Cu2Te (space group No. 12), temperature: 40 by r2SCAN+rVV10 => share of the heat-carrying phonons' scattering that is by four-phonon collisions at 40 K by the Boltzmann equation in r2SCAN 0.5 %, free path beyond which half of the heat is carried at 40 K by the Boltzmann equation in r2SCAN 397.0 nm